First-principles data

With rVV10, we obtain for the Hf_Ti defect in TiCuAl4 [I4/mmm, No. 139] (1 in 4) a density of states N(E) averaged over approximately E_F ± 0.4 eV of 0.793 states/eV per atom.